Simulation summary

When gaseous IrCp(OH2)⁻ (in loosely held pieces, anion of: aqua(cyclopentadienyl)iridium) is calculated with ωB97M-V//ωB97X-D3(BJ), the multiplicity of the most stable spin state is 4.